DFT results

MnAu4Cd3 (I4/mmm) / DFT-r2SCAN / density of states within about 0.2 eV of the Fermi energy 0.250 states/eV per atom / spin polarisation of the electronic states near the Fermi level -3.90 % / highest spin magnetic moment among all atomic sites 4.178 μB
Ru2B3 (P63/mmc), at 15 GPa / DFT (LDA) / density of states within about 0.2 eV of the Fermi energy 0.192 states/eV per atom
SiPd2 (I4/mmm), sheared by +3.38% between the [100] and [001] axes / DFT-HSE06 / density of states within about 0.2 eV of the Fermi energy 0.268 states/eV per atom
EuPtGe3 (I4mm), on the lattice of EuCoGe3 / rSCAN (remark: doubtful: the average over energy may be far from the value at the Fermi level itself, and can even change the other way) / density of states within about 0.2 eV of the Fermi energy 0.476 states/eV per atom / spin polarisation of the electronic states near the Fermi level 41.89 %
ordered FeIr2Ga0.5Al0.5 (P4/mmm) / DFT-PBEsol / density of states within about 0.2 eV of the Fermi energy 0.705 states/eV per atom / spin polarisation of the electronic states near the Fermi level -70.02 % / highest spin magnetic moment among all atomic sites 3.107 μB / orbital moment m_orb of the most strongly magnetic element 0.072 μB / Voigt–Reuss–Hill shear modulus 95.55 GPa / Young's modulus E in the Hill approximation 254.8 GPa
Sc3FeN (Pm-3m) / LDA+SOC / density of states within about 0.2 eV of the Fermi energy 1.182 states/eV per atom / highest spin magnetic moment among all atomic sites 2.109 μB
VPd2Au (R-3m) / DFT-PBEsol / density of states within about 0.2 eV of the Fermi energy 0.881 states/eV per atom / avg. Fermi velocity v_F 4.186 10⁵ m/s / ν_VRH 0.365 / longitudinal sound velocity v_l (polycrystalline) 4.583 km s⁻¹ / polycrystalline shear wave velocity 2.110 km s⁻¹ / Debye temperature from elastic constants 288.4 K
gamma-TiCu (P4/nmm), +1.5% shear strain between [110] and [001] / SOGGA / density of states within about 0.2 eV of the Fermi energy 0.599 states/eV per atom / avg. Fermi velocity v_F 3.889 10⁵ m/s / strain energy 0.959 meV per atom / shearing stress (τ) 1.493 GPa